the reaction Rh(acac)* + H* → Rh* + Hacac* on Rh(111), Hacac: acetylacetone (enol), acac: acetylacetonate; rev-vdW-DF2 (remark: the saddle is only one stage's, and another may be higher; DFT didn't follow the whole path); transition-state Rh–O bond length for the bond being broken: 2.03 Å; O-H separation at the saddle point for the nascent bond: 1.41 Å; abs(ν$_{imag}$) at the TS, rigid slab: 1057 cm^-1; net adsorbate charge at the transition state from Bader analysis: 0.00 e; E$_{ZPE}$(TS) − E$_{ZPE}$(IS): -0.09 eV